Computed values

Crystal & Functional & Maximum magnetic moment on an individual atom [Bohr magnetons] & Spontaneous magnetization [T] & Energy by which FM order is favored over the best competing order [meV per magnetic atom] \\
\hline
PbFCl-type GdOBr & PBE & 6.78 & 0.00 & -7 \\